Computed values

Task: estimate the r²SCAN-D4//ωB97X-D3(BJ) result for the gas-phase dissociation Rh(iPr-amd)(CO)2 → Rh(CO)2 + iPr-amd (iPr-amd: N,N'-diisopropylacetamidinato) (remark: not checked against measurements).
Answer: dissociation energy at 0 K 3.97 eV

Q: What does CCSD(T)//ωB97X-D3(BJ) give for the reaction SnF2(NH2)(g) → SnF2(g) + NH2(g) (remark: not checked against measurements)?
A: The dissociation energy at 0 K is 1.01 eV.

Task: estimate the ωB97M-V//ωB97X-D3(BJ) result for the gas-phase dissociation Al(MeCp)Me → AlMe + MeCp (remark: not checked against measurements).
Answer: dissociation energy at 0 K 1.84 eV

Task: estimate the B2GP-PLYP-D3(BJ)//ωB97X-D3(BJ) result for the reaction Ni(NH3)(g) → Ni(g) + NH3(g) (remark: not checked against measurements; a ground state's spin is unsure).
Answer: dissociation energy at 0 K 0.66 eV

Task: estimate the PBE0-D3(BJ)//ωB97X-D3(BJ) result for the TaF3(OH) + F channel of gas-phase TaF4(OH) dissociation (remark: not checked against measurements).
Answer: dissociation energy at 0 K 5.90 eV

Q: What does PBE0-D3(BJ)//ωB97X-D3(BJ) give for the SiClBr + H channel of gas-phase SiHClBr dissociation (remark: not checked against measurements)?
A: The dissociation energy at 0 K is 2.07 eV.

Q: What does PBE0-D3(BJ)//ωB97X-D3(BJ) give for the gas-phase dissociation HfMe(OMe) → Hf(OMe) + CH3 (remark: not checked against measurements)?
A: The dissociation energy at 0 K is 2.86 eV.

Task: estimate the PBE0-D3(BJ)//ωB97X-D3(BJ) result for the gas-phase dissociation ZnEt(OSiH3) → Zn(OSiH3) + C2H5 (remark: not checked against measurements).
Answer: dissociation energy at 0 K 2.89 eV

Q: What does B2GP-PLYP-D3(BJ)//ωB97X-D3(BJ) give for the gas-phase dissociation BMeCl2 → BCl2 + CH3 (remark: not checked against measurements)?
A: The dissociation energy at 0 K is 4.44 eV.

Task: estimate the CCSD(T)//ωB97X-D3(BJ) result for the gas-phase dissociation ReO3(OMe) → ReO3 + OCH3 (remark: not checked against measurements; some of this molecule's thresholds have a large triples correction).
Answer: dissociation energy at 0 K 4.20 eV

Task: estimate the PBE0-D3(BJ)//ωB97X-D3(BJ) result for the reaction B(NH3)(g) → B(g) + NH3(g) (remark: not checked against measurements; the neutral has a lower form).
Answer: dissociation energy at 0 K 0.74 eV

Q: What does ωB97M-V//ωB97X-D3(BJ) give for the AlCl(NH3) + Cl channel of gas-phase AlCl2(NH3) dissociation (remark: not checked against measurements)?
A: The dissociation energy at 0 K is 3.54 eV.

Task: estimate the r²SCAN-D4//ωB97X-D3(BJ) result for the RhCl(NH2) + Cl channel of gas-phase RhCl2(NH2) dissociation (remark: not checked against measurements; a ground state's spin is unsure).
Answer: dissociation energy at 0 K 3.19 eV

Task: estimate the ωB97M-V//ωB97X-D3(BJ) result for the reaction Fe(CO)(NO)(g) → Fe(NO)(g) + CO(g) (remark: not checked against measurements; spin-contaminated; a ground state's spin is unsure).
Answer: dissociation energy at 0 K 1.40 eV

Task: estimate the PBE0-D3(BJ)//ωB97X-D3(BJ) result for the ScO + Br channel of gas-phase ScOBr dissociation (remark: not checked against measurements).
Answer: dissociation energy at 0 K 4.12 eV

Q: What does PBE0-D3(BJ)//ωB97X-D3(BJ) give for the gas-phase dissociation SiH(OEt) → Si(OEt) + H (remark: not checked against measurements)?
A: The dissociation energy at 0 K is 3.01 eV.

Task: estimate the PBE0-D3(BJ)//ωB97X-D3(BJ) result for the HfCl2(NSi2H6) + Cl channel of gas-phase HfCl3(NSi2H6) dissociation (remark: not checked against measurements).
Answer: dissociation energy at 0 K 5.23 eV

Task: estimate the B2GP-PLYP-D3(BJ)//ωB97X-D3(BJ) result for the reaction MoO2Cl(OH)(g) → MoO2Cl(g) + OH(g) (remark: not checked against measurements).
Answer: dissociation energy at 0 K 4.68 eV

Q: What does ωB97M-V//ωB97X-D3(BJ) give for the reaction Zr(NH2)(g) → Zr(g) + NH2(g) (remark: not checked against measurements; a ground state's spin is unsure; an atom's spin-orbit lowering may be too small)?
A: The dissociation energy at 0 K is 3.96 eV.

Q: What does B2GP-PLYP-D3(BJ)//ωB97X-D3(BJ) give for the gas-phase dissociation Si(NH2)(NMe2)2 → Si(NH2)(NMe2) + NMe2 (remark: not checked against measurements)?
A: The dissociation energy at 0 K is 1.87 eV.

Q: What does PBE0-D3(BJ)//ωB97X-D3(BJ) give for the reaction Mo(C4H6)(CO)(g) → Mo(C4H6)(g) + CO(g) (ligand: butadiene) (remark: not checked against measurements; a ground state's spin is unsure)?
A: The dissociation energy at 0 K is 2.24 eV.

Task: estimate the B2GP-PLYP-D3(BJ)//ωB97X-D3(BJ) result for the gas-phase dissociation SiCl2(CO) → SiCl2 + CO (remark: not checked against measurements).
Answer: dissociation energy at 0 K 0.07 eV

Task: estimate the ωB97M-V//ωB97X-D3(BJ) result for the MoCl2 + Cl channel of gas-phase MoCl3 dissociation (remark: not checked against measurements).
Answer: dissociation energy at 0 K 3.93 eV

Q: What does PBE0-D3(BJ)//ωB97X-D3(BJ) give for the gas-phase dissociation nPrSH → nPr + SH (parent molecule: 1-propanethiol) (remark: not checked against measurements)?
A: The dissociation energy at 0 K is 3.08 eV.